Computed values

C15 ScAl<sub>2</sub>
functional: PET-MAD-S 1.6 (machine-learned potential)
volume: 17.8 Å³ per atom

Co<sub>3</sub>Pt<sub>2</sub>Cu<sub>3</sub> (space group P4mm, tetragonal), +5.4% [001]/[110] shear strain
functional: MACE-MPA-0 (machine-learned potential)
energy relative to the unstrained cell: 11.78 meV/atom
shear stress: 5.486 GPa